{"formula": "hydroxylated α-Al2O3(0001) slab carrying 15.3 bridging OH groups per square nanometer of surface", "case": "Ni atom (in C3NiO3; bonded to 3 C, and to O of the surface) of the adsorbed product of the step Ni(CO)4 → Ni(CO)3* + CO, adsorption density 0.73 nm⁻²", "xc": "r2SCAN on r2SCAN+rVV10 geometries", "remark": "the product may have lower forms", "ground-state Bader charge of Ni [e]": 0.57, "QTAIM charge of Ni in the presence of the core hole, including the hole's charge [e]": 0.68, "adsorbate Bader electron gain in the core-hole state (overstates charge transfer)": 0.14}
{"formula": "tetragonal NbAl3", "sg": "I4/mmm", "case": "substitutional nickel on the aluminum site, lowest-energy inequivalent site", "xc": "DFT (r2SCAN)", "Ni Bader charge [e]": -1.34, "Ni site moment, m(Ni) [μ_B]": 0, "defect relaxation volume [Å³]": -3.3, "shortest nickel-aluminum distance [Å]": 2.59, "shortest nickel-niobium distance [Å]": 2.92}
{"formula": "clean TiN(100)", "case": "Ni atom (in C5H5Ni; bonded to 5 C, and to N of the surface) of reacted NiCp2 (split into C5H5Ni (on N) and C5H5 (on Ti)), adsorption density 0.86 nm⁻²", "xc": "r2SCAN on r2SCAN+rVV10 geometries", "remark": "other products may be lower", "ground-state Bader charge of Ni [e]": 0.20, "QTAIM charge of Ni in the presence of the core hole, including the hole's charge [e]": 0.41, "adsorbate Bader electron gain in the core-hole state (overstates charge transfer)": 0.83}
{"formula": "bare Pnma-NiSi(010) (shortest cell edge along b)", "case": "surface Ni atom (bonded to 6 Si, and to Hf of the adsorbate; 1.3 Å below the adsorbate-free surface's top heavy atom; one of 2 alike) beside reacted HfI4 (split into HfI2 (on Ni and Si), I (on Ni) and I (on Si)), adsorption density 0.89 nm⁻²", "xc": "r2SCAN on r2SCAN+rVV10 geometries", "remark": "the thin slab distorts; the surface is metastable, as it has a lower form; other products may be lower", "ground-state Bader charge of Ni [e]": -0.40, "QTAIM charge of Ni in the presence of the core hole, including the hole's charge [e]": -0.02, "range (max − min) of Ni 2p3/2 shifts over like atoms in the initial-state approximation [eV]": 0.13}
{"formula": "Ni atom inserted into amorphous GeS2", "case": "charge q = 0, average of all cells", "xc": "DFT (r2SCAN)", "remark": "a learned potential made the glass; charge or spin leaves the guest in some cells", "Bader charge of Ni at the migration saddle point [e]": 0.51, "total magnetic moment at the transition state of migration [μ_B]": 1, "distance from Ni to its nearest atom at the transition state of migration [Å]": 2.17, "saddle-point strain energy of the amorphous network during migration [eV]": 1.27}
{"formula": "cubic CoSi2", "sg": "Fm-3m", "case": "decohesion at a (111) layer of nickel atoms substituting for cobalt, CaF2-type structure, Ni areal density 2.05 nm⁻² or 1 per 4 in-plane primitive cells, neutral supercell, cut between layers spaced 1.53 Å, Si outermost on both faces, Ni residing on the relaxed cleaved surface", "xc": "DFT (r2SCAN)", "Ni Bader charge [e]": -1.00, "shortest nickel-silicon distance [Å]": 2.303, "height h_Ni above the highest host surface atom [Å]": -0.66}
{"formula": "hexagonal NbB2", "sg": "P6/mmm", "case": "vacancy-mediated nickel diffusion, occupying the Nb lattice site, associated with a missing Nb atom", "xc": "DFT (r2SCAN)", "q_Bader(Ni) at the transition state [e]": 0.09, "Ni magnetic moment at the saddle point [μ_B]": 0, "relaxation volume at the saddle point [Å³]": -0.5, "nearest nickel-boron distance at the transition state [Å]": 2.05, "nearest nickel-niobium distance at the transition state [Å]": 2.56}
{"formula": "single Ni interstitial in H-free a-SiOC containing 9% C", "case": "q = -1, ensemble mean over amorphous models, lowest-energy site in each", "xc": "DFT (r2SCAN)", "remark": "the glass is a bond-switching model", "net Bader charge of Ni [e]": 0.32, "net magnetic moment (spin) [μ_B]": 1}
{"formula": "hexagonal NbSi2", "sg": "P6_222", "case": "nickel at an interstitial site", "xc": "DFT (r2SCAN)", "Ni Bader charge [e]": -2.09, "Ni site moment, m(Ni) [μ_B]": 0, "defect relaxation volume [Å³]": 15.4, "shortest nickel-silicon distance [Å]": 2.08, "shortest nickel-niobium distance [Å]": 2.67}
{"formula": "cubic RhAl", "sg": "Pm-3m", "case": "substitutional nickel on the aluminum site", "xc": "DFT (r2SCAN)", "Ni Bader charge [e]": 0.11, "Ni site moment, m(Ni) [μ_B]": 0.72, "defect relaxation volume [Å³]": -2.1, "shortest nickel-rhodium distance [Å]": 2.60, "shortest nickel-aluminum distance [Å]": 2.93}
{"formula": "hexagonal MoC", "sg": "P-6m2", "case": "migration of the nickel interstitial", "xc": "DFT (r2SCAN)", "net atomic charge of Ni from Bader analysis, lowest-energy state [e]": -0.18, "local magnetic moment on Ni in the most stable configuration [μ_B]": 0, "relaxation volume in the lowest-energy state [Å³]": 13.1, "minimum Ni-C distance in the ground state [Å]": 1.83, "minimum Ni-Mo distance in the ground state [Å]": 2.32}